Computed values

According to r2SCAN, the La-Ir-In compound LaIr$_4$In$_6$ [I-42m] has a permittivity at 633 nm (ε1) of 2.7 and a permittivity at 633 nm (ε2) of 15. At the r2SCAN level, the Ca-Sc-Zn compound CaScZn$_4$ [F-43m] shows a permittivity at 633 nm (ε1) of -16 and a permittivity at 633 nm (ε2) of 10. At the r2SCAN level, the Ca-Ir-Zn compound Ca$_3$Ir$_2$Zn$_3$ [Cmcm] shows a permittivity at 633 nm (ε1) of -3.6 and a permittivity at 633 nm (ε2) of 18. According to r2SCAN, the Hf-Ru-Zn compound Hf$_4$Ru$_3$Zn [Pmmm] has a permittivity at 633 nm (ε1) of 2.0 and a permittivity at 633 nm (ε2) of 29. According to r2SCAN, fluorite-type SmH$_2$ has a permittivity at 633 nm (ε1) of 5.3 and a permittivity at 633 nm (ε2) of 1.4. According to r2SCAN, the iridium indium boride Ir$_4$InB$_4$ [P4$_2$/n] has a permittivity at 633 nm (ε1) of 8.9 and a permittivity at 633 nm (ε2) of 18. At the r2SCAN level, the Sc-Zr-Rh compound ScZr$_4$Rh [C2/m] shows a permittivity at 633 nm (ε1) of -3.9 and a permittivity at 633 nm (ε2) of 26. According to r2SCAN, the Ir-Zn compound Ir$_4$Zn [I4/m] has a permittivity at 633 nm (ε1) of -6.8 and a permittivity at 633 nm (ε2) of 52. At the r2SCAN level, the Pd-Pt-Ag compound Pd$_5$PtAg$_4$ [P4/mmm] shows a permittivity at 633 nm (ε1) of -9.5 and a permittivity at 633 nm (ε2) of 16. At the r2SCAN level, the zirconium niobium nitride ZrNbN$_2$ [Pbcm] shows a permittivity at 633 nm (ε1) of 9.6 and a permittivity at 633 nm (ε2) of 10. According to r2SCAN, Zr$_3$NiCuAuAl$_3$ [P-6] has a permittivity at 633 nm (ε1) of 0.13 and a permittivity at 633 nm (ε2) of 22. At the r2SCAN level, the Sr-Ca-Mg compound Sr$_3$Ca$_4$Mg [P4/mmm] shows a permittivity at 633 nm (ε1) of -9.3 and a permittivity at 633 nm (ε2) of 4.6. At the r2SCAN level, the Ni-Rh-Ga compound Ni$_4$Rh$_4$Ga [I4/mmm] shows a permittivity at 633 nm (ε1) of -18 and a permittivity at 633 nm (ε2) of 23. According to r2SCAN, the La-Mg-Ag-In compound LaMgAg$_2$In$_2$ [P-3m1] has a permittivity at 633 nm (ε1) of 0.01 and a permittivity at 633 nm (ε2) of 15. At the r2SCAN level, the Mg-Pd-Au-Ga compound Mg$_3$Pd$_2$AuGa$_3$ [P-62m] shows a permittivity at 633 nm (ε1) of -21 and a permittivity at 633 nm (ε2) of 17. At the r2SCAN level, the Zr-Ir-In compound Zr$_{12}$IrIn$_3$ [P4/mmm] shows a permittivity at 633 nm (ε1) of -5.7 and a permittivity at 633 nm (ε2) of 23. According to r2SCAN, the scandium manganese indium carbide Sc$_2$MnInC [P4/mmm] has a permittivity at 633 nm (ε1) of 4.5 and a permittivity at 633 nm (ε2) of 18. According to r2SCAN, the Sr-In-Sn compound Sr$_2$In$_2$Sn [C2/m] has a permittivity at 633 nm (ε1) of 3.0 and a permittivity at 633 nm (ε2) of 20. At the r2SCAN level, the Co-In-Sn compound CoInSn$_3$ [C2/m] shows a permittivity at 633 nm (ε1) of -2.7 and a permittivity at 633 nm (ε2) of 45. According to r2SCAN, the Ba-Ag-Al compound BaAg$_3$Al$_2$ [Cmcm] has a permittivity at 633 nm (ε1) of -5.2 and a permittivity at 633 nm (ε2) of 14. According to r2SCAN, the Zr-Tc-Pd compound Zr$_2$TcPd [Fm-3m] has a permittivity at 633 nm (ε1) of -2.7 and a permittivity at 633 nm (ε2) of 23. According to r2SCAN+rVV10, Y$_8$CTe$_3$S$_3$ [R-3m] has a permittivity at 633 nm (ε1) of 2.6 and a permittivity at 633 nm (ε2) of 8.2. According to r2SCAN, the La-Sc compound La$_2$Sc$_3$ [R-3m] has a permittivity at 633 nm (ε1) of -9.6 and a permittivity at 633 nm (ε2) of 22. At the r2SCAN level, the yttrium silver germanide YAg$_6$Ge$_2$ [P4/mmm] shows a permittivity at 633 nm (ε1) of -9.8 and a permittivity at 633 nm (ε2) of 13.